Computed values

- Mn4Ni3Co in #229: DFT-LDA (remark: doubtful: it includes the strain energy of another functional's geometry) mixing energy relative to NiMn and CoMn in the Pm-3m structure 13.89 meV per atom